{"formula": "BiTaS₄", "sg": "Cm, no. 8", "case": "isolated sheet, layer count 4", "xc": "r2SCAN", "work function [eV]": 6.31}
{"formula": "Rb2PtS2", "sg": "Immm", "case": "neutral Pt vacancy, 35-atom cell", "xc": "r2SCAN", "net spin moment of the cell [μB]": 2, "largest spin moment on one atom [μB]": 0.198}
{"formula": "TaNbRu₂", "sg": "P4/mmm, no. 123", "xc": "MACE-MPA-0 (machine-learned potential)", "elastic constant C44 [GPa]": 42.53, "Poisson's ratio (Hill average)": 0.354, "longitudinal speed of sound in a polycrystal [km/s]": 4.874, "transverse speed of sound in a polycrystal [km/s]": 2.317, "elastic Debye temperature [K]": 306.6}
{"formula": "zinc-blende ZnTe (110) surface", "case": "8.5-Å-thick slab", "xc": "HSE06@PBE", "calculated smallest direct gap [eV]": 2.860, "measured": "bulk ZnTe (zincblende, F-43m): band gap 2.3 eV"}
{"formula": "W₄SSe₇", "sg": "P3m1, no. 156", "xc": "PBE+D3(BJ)", "lattice constant a [Å]": 3.264, "lattice constant c [Å]": 25.42}
{"formula": "NbW₃ (010) surface", "sg": "Cmmm, no. 65", "case": "9.0-Å-thick slab", "xc": "PBEsol", "surface energy [J/m²]": 3.28}
{"formula": "TiNbGe₄", "sg": "F222, no. 22", "xc": "PET-OMAD-S (machine-learned potential)", "formation energy [eV per atom]": -0.49}
{"formula": "ZrCo₂", "sg": "Fd3̄m, no. 227", "case": "neutral cobalt antisite on the zirconium site (Co_{Zr}), calculated in a cell of 24 atoms", "xc": "PBEsol", "remark": "doubtful", "density of states within about 0.4 eV of the Fermi level [states/eV per atom]": 1.368, "net spin moment of the cell [μB]": 8.714}
{"formula": "Zn₄Te₃S", "sg": "P4̄3m, no. 215", "xc": "PET-MAD-S 1.6+D3(BJ) (machine-learned potential)", "volume [Å³ per atom]": 25.6}
{"formula": "HfSSe", "sg": "P6̄m2, no. 187", "case": "neutral sulfur vacancy (V_{S}), calculated in a cell of 24 atoms", "xc": "PBE", "density of states within about 0.4 eV of the Fermi level [states/eV per atom]": 0.149}
{"formula": "hcp rhenium", "sg": "P6₃/mmc, no. 194", "xc": "PBEsol", "lattice constant a [Å]": 2.751, "lattice constant c [Å]": 4.442, "measured": "a = 2.761, c = 4.458 Å (hcp, X-ray diffraction)"}
{"formula": "ZrSiC₂", "sg": "P3m1, no. 156", "case": "neutral carbon vacancy (V_{C}) (site 3 of 6), calculated in a cell of 36 atoms", "xc": "PBEsol", "remark": "doubtful: the moment doesn't fit the electron count, so bands are partly filled on this k-mesh", "net spin moment of the cell [μB]": 0.875, "largest spin moment on one atom [μB]": 0.162}
{"formula": "Ba4ICl7", "sg": "Pm", "xc": "LDA", "transverse speed of sound in a polycrystal [km/s]": 1.834, "elastic Debye temperature [K]": 201.2}
{"formula": "Ru₂Co₅Ge₂Si₂", "sg": "P3m1, no. 156", "xc": "optB86b-vdW", "remark": "doubtful: it includes the strain energy of another functional's geometry", "formation energy [eV per atom]": -0.17}
{"formula": "HfTaN₂", "sg": "P6̄m2, no. 187", "case": "substitutional phosphorus impurity at the nitrogen site (P_{N}), site fraction 1/18", "xc": "PBE", "density of states within about 0.4 eV of the Fermi level [states/eV per atom]": 0.336}
{"formula": "PtAg₃Cu₄ (112̄0) surface", "sg": "R3m, no. 160", "case": "6.8-Å-thick slab", "xc": "LDA", "density of states within about 0.2 eV of the Fermi level [states/eV per atom]": 0.316}
{"formula": "Ni2GaAs", "sg": "Pmn21", "xc": "LDA", "remark": "doubtful", "density of states at the Fermi level [states/eV per atom]": 0.408}
{"formula": "magnesium germanium diphosphide", "sg": "Pna2₁, no. 33", "xc": "r²SCAN+rVV10", "calculated band gap [eV]": 1.68, "measured": "MgGeP2 (sphalerite, F-43m): band gap 2.0 eV"}
{"formula": "Pb2SeTe", "sg": "P1", "case": "neutral Pb-on-Se antisite (site 2 of 3), 24-atom cell, from the pure elements", "xc": "WC", "remark": "doubtful: it includes the strain energy of another functional's geometry", "formation energy [eV]": 2.44}
{"formula": "BeTiB", "sg": "P-6m2", "case": "(11-20) surface, 4.9 Å film", "xc": "PET-OMAD-S (machine-learned potential)", "surface energy [J/m²]": 3.50}
{"formula": "ThCr2Si2-type BaPd₂As₂ (100) surface", "sg": "I4/mmm, no. 139", "case": "9.0-Å-thick slab", "xc": "PBE", "mean distance to the nearest neighbour [Å]": 2.668, "distance between the film's outermost nuclei [Å]": 7.105, "shortest distance between two atoms [Å]": 2.519}
{"formula": "HfZrCl₈", "sg": "P2, no. 3", "xc": "PBE+D3(BJ)", "density [g/cm³]": 3.352, "mean distance to the nearest neighbour [Å]": 2.386, "lattice constant a [Å]": 6.193, "lattice constant b [Å]": 7.395, "lattice constant c [Å]": 6.316, "β of the conventional cell [°]": 108.6}
{"formula": "B1 aluminium nitride", "xc": "PBE0", "calculated widest gap near the Fermi level [eV]": 6.716, "calculated gap between filled and empty levels [eV]": 6.716, "measured": "AlN (2H, P63mc): band gap 6.2 eV (direct)"}
{"formula": "Li₂ClF", "sg": "P4/mmm, no. 123", "xc": "MACE-MPA-0 (machine-learned potential)", "remark": "doubtful: the cell and its end members may not have kept one structure", "energy of mixing from LiF and LiCl in the Fm-3m structure [meV/atom]": 170.1}